Computed values

compound	symmetry	theory	bulk modulus [GPa]
In4CO4	Cmc2_1, No. 36	SevenNet-l3i5 (machine-learned potential)	68